Computed values

r²SCAN+rVV10 run on tetragonal LaAu₃In₄ (space group P4/mmm) finished: energy width of the hyperbolic regime = 0.00 eV, CIELAB chroma C*ab = 3, L* = 81, colour coordinate a* = 1, CIE b* = -2, lowest of the three principal plasma energies = 3.82 eV
DFT-PBEsol run on cubic Ti₆AuIn (space group Pm3̄), (210) face finished: work function φ = 4.01 eV
r²SCAN+U run on rhombohedral MgMn(CO₃)₂ (space group R3̄) (remark: without scattering by spins) finished: lattice thermal conductivity along the a axis at 300 K from the Boltzmann transport equation with r2SCAN+U = 9.00 W/mK, lattice thermal conductivity along the b axis at 300 K (BTE, r2SCAN+U) = 9.00 W/mK, κph ∥ c (300 K, BTE, r2SCAN with Hubbard U) = 7.54 W/mK, largest eigenvalue of κ_lat (r2SCAN+U, phonon BTE, T = 300 K) = 9.00 W/mK, r2SCAN+U BTE mean phonon thermal conductivity at 300 K neglecting phonon-isotope scattering = 8.56 W/mK
DFT (r2SCAN) run on Fe2Ni3 (space group I4/mmm) finished: volume per atom = 11.0 Å³/atom
hybrid DFT (HSE06) run on CaNdAlO4 (space group I4mm) finished: εs = 19.7 [lab value: CaNdAlO4 (I4/mmm): static permittivity 18.2 (ceramic, microwave frequency (GHz))]
DFT (r2SCAN) run on hexagonal Y₃AlN₂ (space group P6₃/mmc) finished: energy width of the hyperbolic regime = 0.39 eV, CIELAB chroma C*ab = 13, L* = 69.3, colour coordinate a* = 7, CIE b* = 11, lowest of the three principal plasma energies = 1.30 eV
DFT (r2SCAN) run on TcNi7 (space group Fm-3m) finished: E_form = 0.08 eV per atom
DFT-PBEsol run on CrB-type ScSi finished: shear modulus G = 74 GPa, Young's modulus E = 182 GPa